{"compound": "Ga1 Hf4 Zn1", "space_group": "P4/mcc", "method": "PBEsol", "electronic DOS in a window of about ±0.4 eV centered on the Fermi energy [states/eV per atom]": 0.994}
{"compound": "Hf1 N4 Sc4", "space_group": "I4/m", "system": "Ta substituting for Hf, 1-in-4 replacement", "method": "LDA", "electronic DOS in a window of about ±0.4 eV centered on the Fermi energy [states/eV per atom]": 0.350}
{"compound": "Ti4Ag3AuZn8", "space_group": "I4/mmm", "method": "PBEsol", "electronic DOS in a window of about ±0.4 eV centered on the Fermi energy [states/eV per atom]": 0.921}
{"compound": "L21 MnFe2Si", "method": "vdW-DF-cx", "electronic DOS in a window of about ±0.4 eV centered on the Fermi energy [states/eV per atom]": 0.825, "spin polarization P close to the Fermi level [%]": 84.71, "highest spin moment of any atom [μ_B]": 2.418}